First-principles data

formula  space group  functional  result
ordered Mg₀.₂₅Cd₀.₇₅Se  #215  r2SCAN+rVV10  mass per unit volume 5.06 g/cm³; energy relative to the most stable decomposition products 8 meV/atom; cohesive energy 2.98 eV atom⁻¹
KRhSb  #129  r²SCAN  mass per unit volume 4.58 g/cm³; energy relative to the most stable decomposition products 28 meV/atom; cohesive energy 3.44 eV atom⁻¹; DOS(EF) 0.56 per eV per atom
FeCoP  F-43m  r²SCAN  mass per unit volume 6.39 g/cm³; energy relative to the most stable decomposition products 143 meV/atom; cohesive energy 4.55 eV atom⁻¹; DOS(EF) 0.25 per eV per atom
TiTa₂B₆  #191  r²SCAN  mass per unit volume 9.83 g/cm³; energy relative to the most stable decomposition products 19 meV/atom; cohesive energy 7.27 eV atom⁻¹; DOS(EF) 0.23 per eV per atom
Zr₂W₃Re  #51  r²SCAN  mass per unit volume 13.97 g/cm³; energy relative to the most stable decomposition products 8 meV/atom; cohesive energy 7.36 eV atom⁻¹; DOS(EF) 0.43 per eV per atom
MnTa2(P2O7)3  P21/c  r2SCAN+U  mass per unit volume 3.82 g/cm³; energy relative to the most stable decomposition products -21 meV/atom
Ca3V5O12  R-3c  r2SCAN+U  mass per unit volume 3.93 g/cm³; energy relative to the most stable decomposition products -1 meV/atom
TaV₄S₈  #8  r²SCAN  mass per unit volume 4.51 g/cm³; energy relative to the most stable decomposition products 53 meV/atom; cohesive energy 5.05 eV atom⁻¹